{"formula": "Co4NiCu5", "sg": "Cm", "case": "+1.2% biaxial strain in the (100) plane", "xc": "GGA-PBEsol", "lattice parameter along the a axis [Å]": 9.059, "b [Å]": 2.480, "lattice constant c [Å]": 9.812, "density [g cm⁻³]": 9.229, "mean nearest-neighbour distance [Å]": 2.419, "minimum distance from Ni to its nearest neighbors [Å]": 2.431}
{"formula": "Mg6MnAs2", "sg": "P-62m", "case": "+0.75% [0001] uniaxial strain", "xc": "GGA-PBEsol", "cell volume per atom [Å3/atom]": 19.7}
{"formula": "V2PdLi", "sg": "P4/mmm", "xc": "PET-OMat-S (machine-learned potential)", "cell volume per atom [Å3/atom]": 13.4}
{"formula": "RhMnSe4", "sg": "C2/m", "xc": "SOGGA", "density of electronic states g(E) within roughly 0.2 eV on either side of the Fermi level [states/eV per atom]": 0.481, "spin polarisation in the vicinity of the Fermi level [%]": 4.33, "maximum site-projected spin moment [Bohr magnetons]": 2.919}